{"compound": "C22H42", "space_group": "P-1", "method": "r²SCAN+rVV10 shifted to the HSE06 gap", "index of refraction at 31° to the a-axis for a wavelength of 589 nm": 1.60, "refractive index at 589 nm in a direction 49° from the b axis": 1.63, "refractive index at 26° from [001] at a wavelength of 589 nm": 1.71}
{"compound": "AgBiIn4S8", "space_group": "R3m", "method": "r²SCAN shifted to the HSE06 gap", "index of refraction at 589 nm for light polarized perpendicular to the c-axis": 2.96, "real part of the refractive index for E ∥ c at 589 nm": 3.05}